First-principles data

| formula | space group | method | net magnetization [Bohr magnetons per atom] |
|---|---|---|---|
| EuScGe₂O₇ | C2 | r²SCAN | 0.55 |
| AcFeCoB₂ | I4̄m2 | r²SCAN | 0.04 |
| MgMn₄O₈ | R3̄m | r2SCAN+U | 0.31 |
| Ti₂Mn₂C₃ | C2/m | r²SCAN | 0.00 |
| NiIr₄ZnGa₂ | P4/mmm | r²SCAN | 0.26 |
| EuZn₂Si₂O₇ | Cmcm | r²SCAN | 0.00 |
| Na3CeSn2S6 | C2/m | r²SCAN | 0.06 |
| Mn2Ni9As | P4/mmm | r²SCAN | 1.02 |
| CoCuP | P4/nmm | r²SCAN | 0.14 |
| Ca₅YMg₄ | Pmmm | r²SCAN | 0.00 |
| Tl₃CeAc₂Se₆ | C2/m | r2SCAN+rVV10 | 0.08 |
| CaY₅Mg₄ | P4/mmm | r²SCAN | 0.01 |
| AgUBr6 | P-31m | r2SCAN+rVV10 | 0.12 |
| La₅Ru | C2/m | r²SCAN | 0.00 |
| AlRhO₂ | P6₃/mmc | r²SCAN | 0.09 |
| Na₂CrF₄ | P2₁/c | r2SCAN+U | 0.57 |
| AgAl₃(BO₃)₄ | R32 | r²SCAN | 0.10 |
| NiRh₃Ir₁₂ | P4/mmm | r²SCAN | 0.13 |
| UPu₂HfN₄ | P2/m | r²SCAN | 1.21 |
| SrAg₂RuCl₈ | P1̄ | r2SCAN+rVV10 | 0.00 |
| FePt₂ | Immm | r²SCAN | 1.30 |
| Ba3Sc2PuO9 | P-3m1 | r²SCAN | 0.13 |
| Ba2MnO3F | P4/nmm | r2SCAN+U | 0.57 |
| La₆MnSn₂S₁₄ | P3 | r²SCAN | 0.22 |
| Cs₂GdScSe₄ | P3̄m1 | r2SCAN+rVV10 | 0.00 |
| Na₂PaHfTe₄ | P2/m | r2SCAN+rVV10 | 0.32 |
| Sc2AuGa3 | Pmm2 | r²SCAN | 0.03 |
| RbFeCrS₃ | P2₁/m | r²SCAN | 0.17 |
| yttrium hypocarbide | P3̄m1 | r2SCAN+rVV10 | 0.00 |
| Mn₃Ni₁₂Ge | P4/mmm | r²SCAN | 1.09 |
| Rb₂Cr₂US₆ | C2/m | r2SCAN+rVV10 | 0.73 |
| Cs2Cu3CoF10 | P-1 | r2SCAN+U | 0.00 |